{"compound": "Ba2FeO2F2", "space_group": "I4/mmm", "method": "r2SCAN+rVV10", "net moment [μB/atom]": 0.56}
{"compound": "HfZrAsP", "space_group": "R3m, no. 160", "method": "PET-OMat-S (machine-learned potential)", "energy of formation [eV/atom]": -1.22}
{"compound": "ZrAu₂Al", "space_group": "P6₃/mmc, no. 194", "method": "PET-OMat-S (machine-learned potential)", "lowest optical phonon at the zone centre (negative if imaginary) [cm⁻¹]": 55.27}
{"compound": "BaNi₂Ga₂", "space_group": "C2/m, no. 12", "method": "GGA-PBEsol", "energy of formation [eV/atom]": -0.35}
{"compound": "GeIn₂Te₄", "space_group": "R3̄m, no. 166", "system": "in the unit cell of GeBi₂Te₄", "method": "r2SCAN+rVV10", "mean distance to the nearest neighbour [Å]": 2.933, "mean distance from the In site to its 6 nearest neighbours [Å]": 3.051}
{"compound": "Ga₂GeO₅", "space_group": "Cmcm, no. 63", "method": "r²SCAN", "energy of formation [eV/atom]": -1.93}
{"compound": "ordered CaSe₀.₅Te₀.₅", "space_group": "R3m, no. 160", "method": "PBEsol+D3(BJ)", "volume [Å³/atom]": 37.0}
{"compound": "B2 NiAl", "space_group": "Pm-3m", "system": "+2% uniaxial strain along [110], other dimensions held", "method": "PET-MAD-S 1.6 (machine-learned potential)", "lowest optical phonon at the zone centre (negative if imaginary) [cm⁻¹]": 279.1}